Simulation summary

* intermediate INT1 of aqueous-phase Si–N bond scission by H2F3⁻ in the Si3N4 model cluster Si(NHSiH3)(NH2)2-NH2, 3 further explicit waters, etchant at 1 mol/L, associative path; at this point: adduct: ωB97M-V/SMD//B3LYP-D4 Si-N WBO (bond to leaving group) 0.72, partial charge on the central Si from IAO population analysis 1.76 e, leaving N atom charge (IAO) -1.00 e, Wiberg bond index of the newly formed Si–F bond 0.46
* sixth transition state in the aqueous cleavage of the Si-N bond of Si(NHSiH3)F2-NHSiH3 (a cluster model of silicon nitride) by two HF, 3 further explicit waters, etchant at 1 mol/L, its parts already together, associative path; at this point: Si-N breaks: ωB97M-V/SMD//B3LYP-D4 Si-N WBO (bond to leaving group) 0.04, partial charge on the central Si from IAO population analysis 2.00 e, leaving N atom charge (IAO) -1.02 e
* first transition state in the aqueous cleavage of the Si-N bond of Si(NH2)2-NH in the ring Si(NH2)2NH(SiH2NH)3 (a cluster model of silicon nitride) by HF2⁻, 3 further explicit waters, etchant at 1 mol/L, associative path; at this point: Si-F forms: ωB97M-V/SMD//B3LYP-D4 Si-N WBO (bond to leaving group) 0.79, partial charge on the central Si from IAO population analysis 1.74 e, leaving N atom charge (IAO) -1.18 e, Wiberg index for the partially formed Si-F bond 0.14
* the first transition state in the aqueous cleavage of the Si-N bond of SiCl(OH)2-NHSiH3 (a cluster model of nitride with leftover Cl) by HF2⁻ with NH4⁺, 3 further explicit waters, etchant at 1 mol/L, its parts already together, associative path; at this point: Si-F forms and H transfer: ωB97M-V/SMD//B3LYP-D4 Si-N WBO (bond to leaving group) 0.81, partial charge on the central Si from IAO population analysis 1.72 e, leaving N atom charge (IAO) -1.19 e, Wiberg index for the partially formed Si-F bond 0.13
* the fourth transition state in the aqueous cleavage of the Si-N bond of SiF3-NHSi(NH2)3 (a cluster model of silicon nitride) by water (helped by H3PO4), 3 further explicit waters, etchant at 1 mol/L, associative path; at this point: Si-N breaks: ωB97M-V/SMD//B3LYP-D4 Si-N WBO (bond to leaving group) 0.25, partial charge on the central Si from IAO population analysis 2.04 e, leaving N atom charge (IAO) -0.99 e
* first intermediate (INT1) in the aqueous reaction of HF with SiF3-NHSiF3 (silicon nitride cluster model, Si-N scission), 3 further explicit waters, etchant at 1 mol/L, associative path; at this point: adduct: ωB97M-V/SMD//B3LYP-D4 Si-N WBO (bond to leaving group) 0.71, partial charge on the central Si from IAO population analysis 2.02 e, leaving N atom charge (IAO) -1.23 e
* first intermediate in the aqueous cleavage of the Si-N bond of Si(OSiH3)3-NHSiH3 (a cluster model of silicon oxynitride) by HF2⁻ with NH4⁺, 3 further explicit waters, etchant at 1 mol/L, its parts already together, associative path; at this point: adduct: ωB97M-V/SMD//B3LYP-D4 Si-N WBO (bond to leaving group) 0.73, partial charge on the central Si from IAO population analysis 1.84 e, leaving N atom charge (IAO) -1.16 e, Wiberg bond index of the newly formed Si–F bond 0.41
* first intermediate in the aqueous cleavage of the Si-N bond of Si(OH)3-N(CH3)SiH3 (a cluster model of SiCN) by water (helped by H3PO4), 3 further explicit waters, etchant at 1 mol/L, associative path; at this point: adduct: ωB97M-V/SMD//B3LYP-D4 Si-N WBO (bond to leaving group) 0.43, partial charge on the central Si from IAO population analysis 1.84 e, leaving N atom charge (IAO) -0.78 e
* first transition state for Si-N bond breaking in aqueous etching of SiCN (cluster model Si(CH3)(OH)2-NHSiH3, H2O attack assisted by NH3), 3 further explicit waters, etchant at 1 mol/L, associative path; at this point: Si-O forms and H transfer: ωB97M-V/SMD//B3LYP-D4 Si-N WBO (bond to leaving group) 0.76, partial charge on the central Si from IAO population analysis 1.72 e, leaving N atom charge (IAO) -1.18 e, Wiberg index for the partially formed Si-O bond 0.35
* first transition state in the aqueous cleavage of the Si-N bond of Si(NHSiH3)2(OH)-NHSiH3 (a cluster model of silicon nitride) by H2O2 (keeping its O-O bond), 3 further explicit waters, etchant at 1 mol/L, associative path; at this point: Si-O forms: ωB97M-V/SMD//B3LYP-D4 Si-N WBO (bond to leaving group) 0.55, partial charge on the central Si from IAO population analysis 1.77 e, leaving N atom charge (IAO) -0.97 e, Wiberg index for the partially formed Si-O bond 0.17
* the third transition state in the aqueous cleavage of the Si-N bond of Si(SiH3)(NH2)2-NHSiH3 (a cluster model of silicon-rich nitride) by HF with H3O⁺, 3 further explicit waters, etchant at 1 mol/L, its parts already together, associative path; at this point: Si-F forms and 2 H transfers: ωB97M-V/SMD//B3LYP-D4 Si-N WBO (bond to leaving group) 0.74, partial charge on the central Si from IAO population analysis 1.38 e, leaving N atom charge (IAO) -1.19 e, Wiberg index for the partially formed Si-F bond 0.17
* the intermediate in the aqueous cleavage of the Si-N bond of Si(CH3)2(NH2)-NHSiH3 (a cluster model of SiCN) by HO2⁻ (keeping its O-O bond), 3 further explicit waters, etchant at 1 mol/L, associative path; at this point: adduct: ωB97M-V/SMD//B3LYP-D4 Si-N WBO (bond to leaving group) 0.56, partial charge on the central Si from IAO population analysis 1.55 e, leaving N atom charge (IAO) -1.16 e, Wiberg bond index of the newly formed Si–O bond 0.37
* second transition state of water-phase Si-N scission in the silicon nitride model Si(NH2)(OH)2-NHSiH3 by a HF/H3PO4 etchant, 3 further explicit waters, etchant at 1 mol/L, its parts already together, associative path; at this point: H transfer: ωB97M-V/SMD//B3LYP-D4 Si-N WBO (bond to leaving group) 0.61, partial charge on the central Si from IAO population analysis 1.83 e, leaving N atom charge (IAO) -1.08 e
* first transition state in the aqueous cleavage of the Si-N bond of Si(OSiH3)(NH2)2-NHSiH3 (a cluster model of silicon oxynitride) by HF2⁻ with NH4⁺, 3 further explicit waters, etchant at 1 mol/L, its parts already together, associative path; at this point: Si-F forms: ωB97M-V/SMD//B3LYP-D4 Si-N WBO (bond to leaving group) 0.82, partial charge on the central Si from IAO population analysis 1.81 e, leaving N atom charge (IAO) -1.18 e, Wiberg index for the partially formed Si-F bond 0.12
* the second intermediate in the aqueous cleavage of the Si-N bond of Si(NHSiH3)2(NH2)-NHSiH3 (a cluster model of silicon nitride) by HF with HCl, 3 further explicit waters, etchant at 1 mol/L, its parts already together, associative path; at this point: adduct: ωB97M-V/SMD//B3LYP-D4 Si-N WBO (bond to leaving group) 0.81, partial charge on the central Si from IAO population analysis 1.76 e, leaving N atom charge (IAO) -1.17 e, Wiberg bond index of the newly formed Si–F bond 0.45